Simulation summary

crystal & space group & case & method & remark & result \\
\hline
TaMo₂S₂Se₄ & P3m1 & - & LDA & doubtful: it includes the strain energy of another functional's geometry & formation energy -0.88 eV/atom \\
Pd5Cu & Cmmm & +1.5% biaxial strain in the (001) plane & r2SCAN & - & theoretical band gap 0.00 eV \\
Ir₅Ru₇ & P3m1 & - & PBEsol & - & volume 13.6 Å³/atom \\
CsLaSTe & R3m & -1.2% biaxial strain in the (0001) plane & PBEsol & - & theoretical smallest direct gap 1.843 eV \\
Rb₂SI₄ & I4/mmm & - & AM05 & - & formation energy -0.85 eV/atom \\
CaMg₅ZnCu & C2/c & - & BEEF-vdW & - & density of states within about 0.4 eV of the Fermi level 0.464 states/eV per atom \\
WMn2AlB4 & Pmmm & - & r2SCAN & - & formation energy -0.33 eV/atom \\
In₄Al₂PAs₅ & P3m1 & - & LDA & doubtful: the gap is so narrow that the bands may be crossed or inverted & theoretical band gap 0.14 eV \\
C₃H₃BrN₂O₃ & P2₁/m & - & r²SCAN+D3(BJ) & - & volume 11.7 Å³/atom \\
C₁₀Cl₈ & P2₁/c & - & r²SCAN+D3(BJ) & - & lowest optical phonon at the zone centre (negative if imaginary) 18.70 cm⁻¹ \\
CoNi₇B₄ & Amm2 & under uniaxial strain of +1% in the [001] direction & PBEsol+DMFT & - & largest lasting moment of a d shell in the paramagnet 0.381 μB; largest instantaneous moment of a d shell 1.460 μB; mass enhancement of the quasiparticles 1.481 \\
Mg2Y6N & Fm-3m & -1.6% biaxial strain in the (001) plane & HSE06 & - & theoretical band gap 0.00 eV \\